Calculated properties

r2SCAN run on amorphous multicomponent oxide with In, Ga and Zn cations in a mole ratio of 1:4:1, In atom (bonded to 5 O; 2.91 Å from the defect) at interstitial H (charge -1; as a hydroxyl; nearest metals Ga at 2.5 Å, Ga at 2.5 Å, Ga at 2.7 Å, Ga at 2.9 Å and Zn at 2.9 Å) (remark: not checked against measurements; a learned potential made the glass; metals trap two of the electrons, and in HSE06 such forms are almost never as stable as charge +1; includes a lasting rearrangement of the glass; without the cell's charged background, about 0.2 eV higher per unit of positive charge; with the core hole its sign may differ) finished: initial-state In 1s core-level binding energy shift relative to the In average in the defect-free film = -0.19 eV, initial-state indium 1s core-electron binding energy minus that of the same atom without the defect = -0.24 eV
r2SCAN run on a-In-Zn-O (cation ratio In:Zn = 1:2), In atom (bonded to 5 O; 3.96 Å from the defect) at an O vacancy with one H 4.2 Å away (charge -1; as H on metal; the missing O was bonded to 2 In and 2 Zn; the metals nearest to the vacant site are In at 1.6 Å, Zn at 2.0 Å, Zn at 2.5 Å, In at 3.1 Å and Zn at 3.3 Å) (remark: not checked against measurements; a learned potential made the glass; it may ionize in a larger cell; metals trap two of the electrons, and in HSE06 such forms are almost never as stable as charge +1; without the cell's charged background, about 0.2 eV higher per unit of positive charge; with the core hole its sign may differ) finished: initial-state In 1s core-level binding energy shift relative to the In average in the defect-free film = -0.02 eV, initial-state indium 1s core-electron binding energy minus that of the same atom without the defect = 0.21 eV
r2SCAN run on amorphous multicomponent oxide with In, Ga and Zn cations in a mole ratio of 3:1:1, In atom (bonded to 5 O; 3.51 Å from the defect) at an O vacancy (charge +2; the missing O was bonded to 2 In and 1 Ga; nearest metals Ga at 2.1 Å, In at 2.2 Å, In at 2.3 Å, In at 3.2 Å and Zn at 3.3 Å) (remark: not checked against measurements; a learned potential made the glass; includes a lasting rearrangement of the glass; without the cell's charged background, about 0.2 eV higher per unit of positive charge; with the core hole its sign may differ) finished: initial-state In 1s core-level binding energy shift relative to the In average in the defect-free film = 0.20 eV, initial-state indium 1s core-electron binding energy minus that of the same atom without the defect = -0.28 eV
r2SCAN run on amorphous In-Zn oxide (In:Zn = 1:5), In atom (bonded to 5 O; 2.76 Å from the defect) at an O vacancy holding two H (charge +2; as one H on metal and a hydroxyl; the missing O was bonded to 4 Zn; nearest metals Zn at 1.9 Å, Zn at 2.0 Å, Zn at 2.2 Å, Zn at 2.4 Å and Zn at 2.7 Å) (remark: not checked against measurements; a learned potential made the glass; without the cell's charged background, about 0.2 eV higher per unit of positive charge; with the core hole its sign may differ) finished: initial-state In 1s core-level binding energy shift relative to the In average in the defect-free film = 0.34 eV, initial-state indium 1s core-electron binding energy minus that of the same atom without the defect = 0.28 eV
r2SCAN run on amorphous multicomponent oxide with In, Ga and Zn cations in a mole ratio of 1:1:2, In atom (bonded to 5 O; 2.70 Å from the defect) at interstitial H (charge +1; as a hydroxyl; nearest metals Zn at 2.5 Å, Zn at 2.5 Å, In at 2.7 Å, In at 2.7 Å and In at 2.7 Å) (remark: not checked against measurements; a learned potential made the glass; includes a lasting rearrangement of the glass; without the cell's charged background, about 0.2 eV higher per unit of positive charge; with the core hole its sign may differ) finished: initial-state In 1s core-level binding energy shift relative to the In average in the defect-free film = -0.24 eV, initial-state indium 1s core-electron binding energy minus that of the same atom without the defect = 0.29 eV
r2SCAN run on a-In-Ga-O (cation ratio In:Ga = 1:1), In atom (bonded to 6 O; 2.94 Å from the defect) at an O vacancy holding two H (charge +2; as one H on metal and a hydroxyl; the missing O was bonded to 3 Ga; nearest metals Ga at 1.9 Å, Ga at 2.0 Å, Ga at 2.4 Å, In at 3.3 Å and Ga at 3.3 Å) (remark: not checked against measurements; a learned potential made the glass; without the cell's charged background, about 0.2 eV higher per unit of positive charge; with the core hole its sign may differ) finished: initial-state In 1s core-level binding energy shift relative to the In average in the defect-free film = -0.41 eV, initial-state indium 1s core-electron binding energy minus that of the same atom without the defect = 0.16 eV
r2SCAN run on amorphous multicomponent oxide with In, Ga and Zn cations in a mole ratio of 5:1:6, In atom (bonded to 6 O; 3.77 Å from the defect) at an O vacancy holding one H (charge -1; as H on metal; the missing O was bonded to 3 In and 1 Ga; nearest metals In at 2.2 Å, In at 2.6 Å, Ga at 2.7 Å, In at 2.8 Å and In at 3.3 Å) (remark: not checked against measurements; a learned potential made the glass; it may ionize in a larger cell; metals trap two of the electrons, and in HSE06 such forms are almost never as stable as charge +1; without the cell's charged background, about 0.2 eV higher per unit of positive charge; with the core hole its sign may differ) finished: initial-state In 1s core-level binding energy shift relative to the In average in the defect-free film = 0.35 eV, initial-state indium 1s core-electron binding energy minus that of the same atom without the defect = -0.09 eV
r2SCAN run on amorphous In-Ga-Zn oxide (In:Ga:Zn = 3:2:1), In atom (bonded to 5 O; to 6 O without the defect; 3.79 Å from the defect) at an O vacancy holding two H (charge 0; as two H on metals; the missing O was bonded to 2 In and 2 Ga; nearest metals Ga at 1.6 Å, Ga at 1.9 Å, In at 2.9 Å, In at 3.4 Å and In at 3.5 Å) (remark: not checked against measurements; a learned potential made the glass; includes a lasting rearrangement of the glass; with the core hole its sign may differ) finished: initial-state In 1s core-level binding energy shift relative to the In average in the defect-free film = 0.05 eV, initial-state indium 1s core-electron binding energy minus that of the same atom without the defect = 0.08 eV
r2SCAN run on amorphous multicomponent oxide with In, Ga and Zn cations in a mole ratio of 3:1:2, In atom (bonded to 6 O; to 5 O without the defect; 2.98 Å from the defect) at an O vacancy (charge +2; the missing O was bonded to 2 In and 1 Zn; nearest metals Zn at 2.2 Å, In at 2.3 Å, In at 2.4 Å, Zn at 2.7 Å and In at 3.0 Å) (remark: not checked against measurements; a learned potential made the glass; includes a lasting rearrangement of the glass; without the cell's charged background, about 0.2 eV higher per unit of positive charge; with the core hole its sign may differ) finished: initial-state In 1s core-level binding energy shift relative to the In average in the defect-free film = 0.32 eV, initial-state indium 1s core-electron binding energy minus that of the same atom without the defect = -0.07 eV
r2SCAN run on amorphous form of In2O3, In atom (bonded to 6 O; 3.41 Å from the defect) at interstitial H (charge -1; as H on metal; nearest metals In at 1.9 Å, In at 2.1 Å, In at 2.9 Å, In at 3.3 Å and In at 3.4 Å) (remark: not checked against measurements; a learned potential made the glass; usually not the lowest form at this charge; without the cell's charged background, about 0.2 eV higher per unit of positive charge; with the core hole its sign may differ) finished: initial-state In 1s core-level binding energy shift relative to the In average in the defect-free film = -0.44 eV, initial-state indium 1s core-electron binding energy minus that of the same atom without the defect = 0.05 eV
r2SCAN run on amorphous form of InGaZnO4, In atom (bonded to 5 O; 3.41 Å from the defect) at an O vacancy holding one H (charge -1; as H on metal; the missing O was bonded to 1 In, 2 Ga and 1 Zn; nearest metals Ga at 1.5 Å, Zn at 1.7 Å, In at 2.4 Å, Ga at 2.5 Å and Ga at 2.9 Å) (remark: not checked against measurements; a learned potential made the glass; it may ionize in a larger cell; metals trap two of the electrons, and in HSE06 such forms are almost never as stable as charge +1; without the cell's charged background, about 0.2 eV higher per unit of positive charge; with the core hole its sign may differ) finished: initial-state In 1s core-level binding energy shift relative to the In average in the defect-free film = -0.40 eV, initial-state indium 1s core-electron binding energy minus that of the same atom without the defect = 0.06 eV
r2SCAN run on a-In-Zn-O (cation ratio In:Zn = 5:1), In atom (with a share of the trapped electrons; neighbours O at 2.11, 2.14, 2.19 and 2.27 Å; nearest metal In at 2.87 Å; 4.05 Å from the defect) at interstitial H (charge -1; as a hydroxyl; nearest metals Zn at 2.5 Å, Zn at 2.6 Å, In at 2.7 Å, In at 2.7 Å and In at 2.8 Å) (remark: not checked against measurements; a learned potential made the glass; it may ionize in a larger cell; metals trap two of the electrons, and in HSE06 such forms are almost never as stable as charge +1; without the cell's charged background, about 0.2 eV higher per unit of positive charge; with the core hole its sign may differ) finished: initial-state In 1s core-level binding energy shift relative to the In average in the defect-free film = 0.23 eV, initial-state indium 1s core-electron binding energy minus that of the same atom without the defect = 0.40 eV
r2SCAN run on a-In-Zn-O (cation ratio In:Zn = 1:1), In atom (bonded to 5 O and 1 H; to 6 O without the defect; 2.25 Å from the defect) at an O vacancy with one H 3.4 Å away (charge -1; as H on metal; the missing O was bonded to 3 In and 1 Zn; the metals nearest to the vacant site are Zn at 1.6 Å, In at 1.9 Å, In at 1.9 Å, In at 2.8 Å and In at 3.4 Å) (remark: not checked against measurements; a learned potential made the glass; it may ionize in a larger cell; metals trap two of the electrons, and in HSE06 such forms are almost never as stable as charge +1; without the cell's charged background, about 0.2 eV higher per unit of positive charge; with the core hole its sign may differ) finished: initial-state In 1s core-level binding energy shift relative to the In average in the defect-free film = 0.43 eV, initial-state indium 1s core-electron binding energy minus that of the same atom without the defect = 0.32 eV
r2SCAN run on a-In-Ga-O (cation ratio In:Ga = 1:5), In atom (bonded to 6 O; 3.84 Å from the defect) at an O vacancy (charge 0; the missing O was bonded to 1 In and 2 Ga; nearest metals Ga at 1.5 Å, Ga at 1.7 Å, In at 2.2 Å, Ga at 3.5 Å and Ga at 3.6 Å) (remark: not checked against measurements; a learned potential made the glass; with the core hole its sign may differ) finished: initial-state In 1s core-level binding energy shift relative to the In average in the defect-free film = 0.39 eV, initial-state indium 1s core-electron binding energy minus that of the same atom without the defect = 0.22 eV
r2SCAN run on a-In-Ga-O (cation ratio In:Ga = 2:1), In atom (bonded to 5 O; 2.02 Å from the defect) at an O vacancy (charge +2; the missing O was bonded to 2 In and 1 Ga; nearest metals Ga at 2.0 Å, In at 2.0 Å, In at 2.5 Å, In at 3.4 Å and In at 3.4 Å) (remark: not checked against measurements; a learned potential made the glass; without the cell's charged background, about 0.2 eV higher per unit of positive charge; with the core hole its sign may differ) finished: initial-state In 1s core-level binding energy shift relative to the In average in the defect-free film = 0.31 eV, initial-state indium 1s core-electron binding energy minus that of the same atom without the defect = 0.19 eV
r2SCAN run on amorphous multicomponent oxide with In, Ga and Zn cations in a mole ratio of 5:1:3, In atom (bonded to 5 O; 3.61 Å from the defect) at an O vacancy (charge +2; the missing O was bonded to 2 In and 2 Zn; nearest metals In at 2.1 Å, Zn at 2.2 Å, In at 2.6 Å, Zn at 2.8 Å and In at 3.4 Å) (remark: not checked against measurements; a learned potential made the glass; without the cell's charged background, about 0.2 eV higher per unit of positive charge; with the core hole its sign may differ) finished: initial-state In 1s core-level binding energy shift relative to the In average in the defect-free film = 0.31 eV, initial-state indium 1s core-electron binding energy minus that of the same atom without the defect = 0.01 eV